Calculated properties

MgCuBi [P4/nmm]
functional: WC
D(E) averaged from about 0.2 eV below to about 0.2 eV above EF: 0.195 states/eV per atom

perovskite-type LaRh₃B, +2.25% axial strain in the [001] direction
functional: GGA-PBE
D(E) averaged from about 0.2 eV below to about 0.2 eV above EF: 0.728 states/eV per atom

Y₂PdInGe₄ [P4/mmm]
functional: LAK
D(E) averaged from about 0.2 eV below to about 0.2 eV above EF: 0.418 states/eV per atom

L10 NiFe
functional: r²SCAN
D(E) averaged from about 0.2 eV below to about 0.2 eV above EF: 0.545 states/eV per atom
mean Fermi velocity ⟨vF⟩: 5.677 10⁵ m/s
spin polarization near EF: -52.38 %
max. atomic spin moment ms: 2.870 μ_B
experiment: Fe0.5Ni0.5 (alloy, Fm-3m): ordered moment = 2.54 μB (single crystal, for Fe, 300 K, disordered, neutron scattering)